hR24-tungsten triboride(01-12) slab
functional: DFT-r2SCAN
vacuum work function: 5.40 eV

PaPt3(0001) slab in #194
functional: DFT-r2SCAN
vacuum work function: 4.42 eV

monoclinic praseodymium phosphate
functional: r2SCAN+rVV10
remark: 4f moments left out
net magnetization: 0.00 Bohr magnetons per atom

Cu7HgIn8Te16 in #82
functional: HSEsol
atomic volume: 30.3 A^3/atom

In3SnO6 in R-3, (21-34) surface
functional: DFT-r2SCAN
vacuum work function: 4.18 eV

half-Heusler TiPdSn in F-43m
functional: DFT-HSE06
heat of formation: -0.68 eV/atom

AuRhTe4 in P2/m
functional: DFT-HSE06
calculated VBM–CBM gap: 0.00 eV

Mg2V2O7 in C2/c, (11-2) surface
functional: DFT-r2SCAN
remark: perhaps lowered by a distortion
surface energy per unit area: 0.81 J/m²

Ag2HgI2(100) slab in #12
functional: r2SCAN+rVV10
remark: about 0.3 eV more on a face of like energy
χ (semilocal DFT): 4.32 eV
ionisation energy I at the semilocal level: 5.44 eV

Zr5RuSb3(10-10) slab in #193
functional: RPBE
RPBE-calculated adsorption energy E_ads for CO: -1.769 eV

Be7CdSn8Sb16 in #82
functional: HSEsol
calculated VBM–CBM gap: 0.53 eV

ilmenite-type zinc metatitanate(01-12) slab in #148
functional: r2SCAN+rVV10
ionisation energy I at the semilocal level: 6.93 eV
χ (semilocal DFT): 3.47 eV

BiScSe3 in P21/m
functional: r2SCANh
atomic volume: 28.1 A^3/atom

Cu7Ag in #47, v_Cu (q = 0) center, Cu-rich
functional: DFT-r2SCAN
E_f: 0.77 eV

BaDy2MnO5 in Pnma, element: Mn
functional: PBEsol+U+V (U and V by linear response)
remark: 4f moments left out
PBEsol+U+V max. site moment: 3.99 μB

fcc copper
functional: DFT-PBEsol
area-averaged γ of the equilibrium crystal shape (ECS): 1.76 J/m²
dominant facet family's share of the equilibrium crystal shape (ECS) area: 55 %
Wulff shape flatness: 1
elongation of the equilibrium morphology: 1
Wadell sphericity of the Wulff polyhedron: 0.95
E_f of a 5 nm nanoparticle: 0.158 eV/atom
experimental value: mean surface energy = 1.65 J/m² (solid-vapour)

ScIrO4 in #14, C_i center
functional: DFT-r2SCAN
remark: may include the filling of a band, with the framework broken
binding energy of a single interstitial C atom: -0.07 eV

Zr2Ga3C4 in #194
functional: DFT-r2SCAN
heat of formation: -0.20 eV/atom

Zr2Ge in #140
functional: r2SCAN+rVV10
ρ: 7.11 g cm⁻³
formation energy ΔEcp relative to the most competing phases: -27 meV per atom
E_coh per atom: 6.17 eV/atom
density of states at the Fermi level: 0.45 per eV per atom

tetragonal spinel zinc germanate(001) slab, against: GaN
functional: DFT-r2SCAN
ionisation energy I at the semilocal level: 6.43 eV
χ (semilocal DFT): 4.01 eV

Ca4MnO6 in #167, ion: O, by: vacancy, directions: 1
functional: a search for hops corrected in HSE06 (with a learned potential, which alone relaxed some or all structures)
remark: here with no correction for the supercell's size
O vacancy migration barrier along the lowest-energy path (HSE06): 0.79 eV

MgNiIn(013) slab in #70, no spin
functional: DFT-r2SCAN
vacuum work function: 3.89 eV

Cu2ZnSnTe2Se2 in #5, carriers: holes
functional: HSE06 with spin-orbit coupling where it matters, at 300 K
density of states effective mass of holes calculated with the HSE06 hybrid functional: 0.34 mₑ

barium digermanate in #64
functional: DFT-r2SCAN
net magnetization: 0.00 Bohr magnetons per atom

Sr3Au4Ga4(105) slab in #71
functional: DFT-r2SCAN
surface energy per unit area: 0.79 J/m²

CoCu3Al4 in #229
functional: DFT-r2SCAN
atomic volume: 12.4 A^3/atom

HgCd2Te2S in #36
functional: derived from a search for surface states (r2SCAN+rVV10)
remark: may differ on a face or cut of like energy
surface-to-bulk band gap ratio (semilocal DFT): 100 %

Sr2PdTiO6 in #148, ion: O, by: vacancy, directions: 1
functional: a search for hops corrected in HSE06 (with a learned potential, which alone relaxed some or all structures)
remark: here with no correction for the supercell's size
O vacancy migration barrier along the lowest-energy path (HSE06): 0.92 eV

Ba2ZnAs2 in Ibam, (010) surface
functional: DFT-r2SCAN
valence band maximum below the vacuum level: 2.73 eV

ScWO4 in #13
functional: r2SCAN+U
maximum local magnetic moment: 0.40 μB
volume magnetization μ0M: 0.00 T
energy advantage of parallel spin alignment over the best alternative arrangement: -10 meV per magnetic atom

TaV5C6 in #12
functional: DFT-r2SCAN
atomic volume: 9.3 A^3/atom

L21 AgAuZn2(331) slab
functional: DFT-r2SCAN
surface energy per unit area: 1.01 J/m²